Calculated properties

| formula | symmetry | system | functional | remark | result |
|---|---|---|---|---|---|
| clean (100) surface of tungsten | - | one impact of a neutral 25 eV He atom, incident along the normal, on a line that passes 1.86 Å from W at the top and 1.99 Å from W at the top, slab at 0 K, depths below the host's highest atom, negative above it | r2SCAN molecular dynamics | one trajectory, not a mean | increase in potential energy at t = 456.3 fs 12.50 eV |
| Co monomer at a close-packed step on Rh(100) | - | - | DFT-PBEsol | the same calculation in r2SCAN+rVV10 missed its lab check on metal adatoms | Ead at the lower side of the step edge (isolated-atom reference, negative = stable) -5.481 eV |
| process e⁻ + ZrCl₃(NCO) → ZrCl₃ + NCO⁻ (dissociative attachment, gas phase) | - | - | CCSD(T)//ωB97X-D3(BJ) | not checked against measurements | thermochemical threshold Eth(0 K) 1.48 eV |
| (2×1)-reconstructed Si(100) surface with one Si–NH₂ and one Si–H per dimer, all Si–NH₂ on the same side of the row | - | surface N atom (bonded to 2 H and Si, and to Ga of the adsorbate; donating an H bond to N; 0.1 Å below the adsorbate-free surface's top heavy atom) beside intact adsorbed GaMe3, coverage 0.85 per nm² | HSE06 ΔSCF on r2SCAN+rVV10 geometries | its lab check passed, but had no case like this | binding energy Eb of the nitrogen 1s level with respect to the vacuum level of the surface without adsorbates (calibrated to one measured line) 402.99 eV |
| Pt(111), with a quarter layer of O in fcc hollows (2×2) | - | C atom (in C5H5; bonded to H and 2 C, and to Pt of the surface; one of 3 alike) of the adsorbed product of the step RuCp2 → Ru(C5H5)* + C5H5*, coverage 0.94 per nm² | r2SCAN ΔSCF on r2SCAN+rVV10 geometries | its lab check passed, but had no case like this; the program warned about the relaxation's electronic state; the product may have lower forms | EB(C 1s) (EF = 0, calibrated to one experimental line) 283.71 eV |
| N on Si's site with added H near the interface of Si3N4 on Si(001) | - | 4.3 Å into the Si from interface 1 | DFT-HSE06 | one site in one model; not checked against measurements | Eb (positive if bound) vs. H_i at a depth of 8.5 Å in Si, at EF = Ev(Si) 0.87 eV |
| gaseous MgCp(SiH3) | - | name: (cyclopentadienyl)(silyl)magnesium | binary-encounter-Bethe (BEB) theory on G0W0 levels//ωB97X-D3(BJ) | this method missed its lab check | total electron ionization (EI) cross-section maximum 19.7 Å² |
| a-InZnO (In:Zn = 1:1) | - | O atom (bonded to 2 In and 2 Zn; 3.25 Å from the defect) at interstitial H (charge -1; as a hydroxyl; nearest metals Zn at 2.4 Å, Zn at 2.5 Å, Zn at 2.8 Å, Zn at 2.8 Å and Zn at 2.8 Å) | HSE06 on r2SCAN geometries | such values missed their lab check; a learned potential made the glass; it may ionize in a larger cell; metals trap two of the electrons, and in HSE06 such forms are almost never as stable as charge +1 | electric quadrupole coupling constant C_Q of the O-17 nucleus 2.56 MHz |
| first transition state for hydrolysis of the Si-O bond of the SiO₂ cluster model Si(OSiH₃)F₂-OSiH₃ in aqueous solution | - | 6 further explicit waters, in pure water, associative path; at this point: Si-O forms | ωB97M-V/SMD//B3LYP-D4 | - | WBI of the Si–O bond to the leaving group 0.74; IAO-derived charge of the silicon center 2.01 e; IAO atomic charge on the departing O atom -1.02 e; Si-O Wiberg bond order (forming bond) 0.22 |
| adsorbate-free zinc-blende ZnS(110) surface | - | etch step SF4(g) → F (on 1 Zn) + SF3 (on 1 S and 1 Zn) (SF4 breaking its S-F bond), 1.22 nm² cell | RPBE//r2SCAN+rVV10 | not checked against measurements | pre-reaction adsorption energy, negative for a bound state 0.06 eV; E(product) − E(separated reactants) 0.67 eV |
| amorphous In-Ga-Zn oxide (In:Ga:Zn = 5:1:6) | - | defect-free | LAK on r2SCAN geometries | such values missed their lab check; a learned potential made the glass | ¹⁷O C_Q magnitude averaged over sites and over 7 quenched models 2.76 MHz; mean absolute ¹⁷O quadrupolar coupling constant C_Q (minimum of 7 quenched samples) 2.49 MHz; largest site-averaged ¹⁷O C_Q magnitude among 7 quenched models 2.86 MHz; 1σ sample-to-sample spread in the mean absolute ¹⁷O quadrupolar coupling constant C_Q across 7 quenched samples 0.13 MHz; mean size of the quadrupole coupling C_Q of ⁶⁷Zn, mean over 7 quenched samples 21.1 MHz; mean size of the quadrupole coupling C_Q of ⁶⁷Zn, lowest of 7 quenched samples 20.4 MHz |
| gaseous IrCp(vtms)(CO) | - | name: carbonyl(cyclopentadienyl)(vinyltrimethylsilane)iridium | ωB97M-V//ωB97X-D3(BJ) | not checked against measurements; the ion is at best metastable | VDE of the anion 1.53 eV |
| Al4Sb3As | P-43m | Ir on Al's site, an ordered alloy, with the pure elements as reservoirs | r2SCAN+rVV10 with HSE06 band edges | a lower state may be missing; not checked against measurements | defect formation energy at mid-gap 2.34 eV; defect charge state q (EF at midgap) 0.00 e |
| Re | P6₃/mmc | free-standing [10-10] nanowire (d = 0.48 nm), 6 atoms per repeat | DFT-r2SCAN | - | bond deficit of the ideal cut normalised to the bulk bond count (r_cut = 3.29 Å) 53 %; fraction of undercoordinated atoms in the ideal bulk-cut structure 100 % |
| bare GaN (10-10) substrate | - | F atom (in F5W; bonded to W, and to Ga of the surface) of the adsorbed product of the step WF6 → WF5* + F*, coverage 1.01 per nm² | r2SCAN ΔSCF on r2SCAN+rVV10 geometries | not checked against measurements; the product may have lower forms | F 1s core-level shift (CLS) from the line of F bound to W in gas-phase WF₆ -2.54 eV; initial-state contribution to the F 1s core-level shift relative to F bonded to W in gas-phase WF₆ -0.91 eV; core-hole screening part of the F 1s CLS relative to F bonded to W in an isolated WF₆ molecule -1.63 eV |
| initially bare amorphous InGaZnO4, then modified (O replaced by 2 F: 3.4 per nm²) | - | recoil ejection of ZnF from the surface, kick along the outward normal to the group ZnF as a whole with ligands that it shared with its neighbours, which has 2 Zn-O, 2 Zn-F and 1 F-Ga bonds to the surface and whose Zn lies 1.20 Å below the highest atom, 1.16 nm² cell at 0 K, one trajectory after a recoil of 7.585 eV, the departing fragment being the kicked atoms with any ligands that hung on them, less any that have broken away | r2SCAN molecular dynamics | may be off, as the trajectory didn't conserve energy well; a learned potential made the glass | sum of the atomic-sphere magnetic moments of the departing fragment at 14.04 fs 0.00 Bohr magnetons; sum of the atomic-sphere magnetic moments of the departing fragment at 28.33 fs 0.00 Bohr magnetons; sum of the atomic-sphere magnetic moments of the departing fragment at 44.14 fs 0.00 Bohr magnetons; sum of the atomic-sphere magnetic moments of the departing fragment at 64.76 fs 0.00 Bohr magnetons; sum of the atomic-sphere magnetic moments of the departing fragment at 88.76 fs 0.00 Bohr magnetons; sum of the atomic-sphere magnetic moments of the departing fragment at 115.76 fs 0.00 Bohr magnetons |
| surface step Ir(acac)3* + O* → Ir(acac)2* + CH₃C(O)₂CHC(CH₃)O* on the iridium (100) surface | - | acac: acetylacetonate | harmonic transition-state theory on optB88-vdW//rev-vdW-DF2 | the same calculation in rev-vdW-DF2 missed its lab check on barriers; the saddle is only one stage's, and another may be higher; DFT didn't follow the whole path | log10 of the forward rate constant in site⁻¹ s⁻¹ at 200 °C and unit coverages -2.2; log10 of the forward rate constant in site⁻¹ s⁻¹ at 300 °C and unit coverages 0.5; log10 of the forward rate constant in site⁻¹ s⁻¹ at 400 °C and unit coverages 2.5; log10 of the reverse rate constant in s⁻¹ at 300 °C, per site at unit coverages -13.7 |
| amorphous Ga-Zn oxide (Ga:Zn = 1:5) | - | Zn atom (neighbours O at 1.90, 1.92 and 1.92 Å; nearest metal Zn at 3.12 Å; 2.57 Å from the defect) at an O vacancy (charge +2; the missing O was bonded to 1 Ga and 3 Zn; nearest metals Zn at 2.0 Å, Zn at 2.4 Å, Zn at 2.6 Å, Ga at 2.6 Å and Zn at 3.0 Å) | LAK ΔSCF on r2SCAN geometries | not checked against measurements; a learned potential made the glass; without the cell's charged background, about 0.2 eV higher per unit of positive charge | Zn 2p core-level binding energy shift relative to the Zn average in the defect-free film 0.77 eV |
| HfSiO₄ | I4₁/amd | Mn_Hf, net spin 3 μB at charge 0 and 4 μB at charge -1 | DFT-HSE06 | such energies were too low in their lab check | photon energy of vertical emission on electron capture at charge 0, if radiative 4.55 eV; E_abs for electron photoemission to the conduction band from q = -1 (vertical) 7.15 eV; Eem^vert (h⁺ capture, initial q = -1) 0.09 eV; vertical photoionization energy for hole emission from charge state 0 2.69 eV |
| amorphous In-Ga-Zn oxide (In:Ga:Zn = 1:2:1) | - | O atom (bonded to 3 In and 1 Zn; 3.93 Å from the defect) at an O vacancy with one H 2.3 Å away (charge -1; as H on metal; the missing O was bonded to 1 In, 2 Ga and 1 Zn; the metals nearest to the vacant site are Ga at 1.6 Å, In at 1.7 Å, Ga at 2.5 Å, Zn at 2.6 Å and In at 3.7 Å) | LAK on r2SCAN geometries | such values missed their lab check; a learned potential made the glass; metals trap two of the electrons, and in HSE06 such forms are almost never as stable as charge +1 | electric quadrupole coupling constant C_Q of the O-17 nucleus -2.01 MHz |
| protolytic elimination of HCl from WO(NH₂)₂Cl₂ + NH₃ to form WO(NH₂)₃Cl in the gas phase | - | - | transition-state theory with Eckart tunneling on CCSD(T)//ωB97X-D3(BJ) | the same calculation in ωB97M-V missed its lab check on rates; its basis overbinds saddles with such heavy atoms, so the barrier is probably too low | log₁₀ of the rate coefficient in cm³ molecule⁻¹ s⁻¹ at 100 °C in the high-pressure limit -19.1; log₁₀ of the rate coefficient in cm³ molecule⁻¹ s⁻¹ at 200 °C in the high-pressure limit -17.9; log₁₀ of the rate coefficient in cm³ molecule⁻¹ s⁻¹ at 300 °C in the high-pressure limit -17.1; log₁₀ of the rate coefficient in cm³ molecule⁻¹ s⁻¹ at 400 °C in the high-pressure limit -16.5 |
| interstitial O in amorphous In-Ga-Zn oxide (In:Ga:Zn = 1:3:6) | - | mean over sites | HSE06 (relaxed in HSE06) | a learned potential made the glass; not checked against measurements; it may sooner change its charge at some sites; a lower hop is often missed | lowest single-hop barrier (charge -2, the spare oxide ion moves on) 0.79 eV |
| cubic Y2O3 | Ia-3 | interstitial H next to interstitial O, charge 0, spin 1/2, about C1 symmetry, nucleus: O with 1 O at 2.23 Å and 4 Y at 2.25 to 2.35 Å, 2.23 Å from the atom with the most spin | DFT-HSE06 | this charge is never the stable one | principal component of A(¹⁷O) with the smallest absolute value -13.4 MHz; ¹⁷O A-tensor eigenvalue of intermediate magnitude -13.9 MHz; principal component of A(¹⁷O) with the largest absolute value -173 MHz; core-polarisation term of the isotropic ¹⁷O HFCC 45.5 MHz |
| In vacancy decorated with 2 H atoms near the amorphous HfO₂/amorphous In₂O₃ interface | - | 3.0 Å into the amorphous In2O3 from interface 1 | DFT-HSE06 | one site in one model | net spin magnetic moment in charge state -1 0.00 Bohr magnetons |
| amorphous In-Ga-Zn oxide (In:Ga:Zn = 3:2:1) | - | O atom (bonded to 1 In and 2 Ga; to 2 In and 2 Ga without the defect; 3.31 Å from the defect) at an O vacancy holding two H (charge +2; as one H on metal and a hydroxyl; the missing O was bonded to 2 In, 1 Ga and 1 Zn; nearest metals Zn at 1.8 Å, Ga at 1.9 Å, In at 2.8 Å, In at 2.8 Å and In at 3.2 Å) | DFT-r2SCAN | not checked against measurements; a learned potential made the glass; without the cell's charged background, about 0.2 eV higher per unit of positive charge; with the core hole its sign may differ | initial-state contribution to the O 1s binding energy shift from the average over O atoms in the defect-free film 0.76 eV; initial-state oxygen 1s core-electron binding energy minus that of the same atom without the defect 0.16 eV |
| adsorbate-free monoclinic HfO₂(-111) | - | one impact of a neutral 50 eV Kr atom, incident along the normal, on a line that passes 0.80 Å from O 1.2 Å below the top and 1.59 Å from Hf 1.2 Å below the top, slab at 0 K, at the moment of the greatest force on the projectile | RPBE on r2SCAN geometries | not checked against measurements; one trajectory, not a mean | potential energy relative to the slab at rest and the projectile at infinity 20.38 eV |
| monoclinic ZrO₂ | P2₁/c | Li_Zr, charge -2, spin 1/2, about C1 symmetry, nucleus: Zr with 7 O at 2.05 to 2.27 Å, 4.77 Å from the atom with the most spin | DFT-HSE06 | this charge is never the stable one; the isotropic part is numerically unsure by about 3 MHz; the isotropic part lacks core polarization | ⁹¹Zr Fermi contact term A_iso -1.12 MHz |
| reaction Al(CH3CH(CH2)CH3)3Cl* → Al(CH3CH(CH2)CH3)3* + Cl* on Al/Cu-terminated θ-CuAl2(101) | - | - | r2SCAN+rVV10//rev-vdW-DF2 | this method puts whole depositions too far uphill | ΔEr (each adsorbed species calculated separately) -0.24 eV |
| LiF | Fm-3m | in tension along [110], other stresses relaxed | DFT-r2SCAN | past the first instability in r2SCAN | transverse strain perpendicular to the loading direction and to [001] at 30% tensile strain 2.5 %; transverse strain perpendicular to the loading direction and to [001] at 32.5% tensile strain 2.9 %; transverse strain perpendicular to the loading direction and to [001] at 35% tensile strain 3.4 % |
| clean wurtzite ZnO(10-10) surface | - | etch step (*Br)2(*O)2(*OH)Zn → the surface without it + ZnBr2(g) (ZnBr2 leaving; once the site has reacted with 2 HBr), 1.34 nm² cell | RPBE//r2SCAN+rVV10 | not checked against measurements | reaction energy to the separated products 1.33 eV; desorption energy of the volatile product 1.46 eV |
| aqueous-phase scission of the tin–oxygen bond in Sn(OH)₃-OSn(OH)₃ (a molecular model for SnO₂) by H₃PO₄ | - | 6 further explicit waters, etchant at 1 mol/L, a path on which the metal first binds the new group | r2SCAN-D4/SMD//B3LYP-D4 | this method missed its lab check; the metal has fewer neighbors than in many solids, so may react far more easily than its film; the metal may hold too few waters; ωB97M-V's barriers on metals are below measured ones; forms with a further bridge, which can be much lower, were left out | free energy of activation ΔG_act (25 °C, max. rise from reactants or any prior minimum) 61.9 kJ mol⁻¹; log10(k_Eyring/s⁻¹) per bond at 25 °C with 1 mol/L etchant 2.0 |
| a-GaZnO (Ga:Zn = 1:1) | - | Zn atom (bonded to 5 O at 1.97 to 2.48 Å), defect-free, quenched sample 7 | DFT-r2SCAN | such values missed their lab check; a learned potential made the glass; the sign means little, as η is near 1 | C_Q(⁶⁷Zn) 14.7 MHz; EFG tensor asymmetry 0.95 |